DFT results

Formula; Space group; Case; Functional; Remark; Result
Au2 Cd1 Sc1 Si2; P6̄m2; -; r2SCAN; -; lowest zone-center optical phonon frequency (negative if imaginary) 77.83 cm^-1
La3 P3 Se1 Sr3 Te2; Cm; -; optB88-vdW; doubtful; electron effective mass 0.38 m_0
K2TiF4Cl2; C2/m; -; LDA; doubtful; electron effective mass 6.45 m_0
O6 Pb1 Sb2 Sn1; R3; -; r2SCAN; -; "mh* (harmonic average over directions) 1.417 m_0; VRH shear modulus G 15.71 GPa; Young's modulus (Voigt–Reuss–Hill average) 42.99 GPa; VRH Poisson's ratio 0.368; vL (polycrystal) 3.588 km/s"
Mo4 O16 Pb3 Sn1; R3; -; PET-OMAD-S (machine-learned potential); -; "transverse sound velocity vt of the polycrystalline aggregate 1.599 km/s; Debye temperature from elastic wave velocities 208.2 K"
L12 VRh₃; -; uniaxial [001] strain of -1.2%; HISS; -; "average DOS within approximately ±0.2 eV of the Fermi level 0.354 states/eV per atom; Fermi velocity averaged over the Fermi surface 6.893 10⁵ m/s; strain-induced change in total energy 2.060 meV per atom; longitudinal stress in uniaxial tension (+) or compression (−) -4.278 GPa"
ScW2B6; P6/mmm; -; PBEsol; without LO-TO splitting; highest phonon wavenumber at q = 0 (without LO–TO splitting) 865 cm^-1
Al1 W1; Cmcm; -; PBEsol; -; lowest zone-center optical phonon frequency (negative if imaginary) -39.27 cm^-1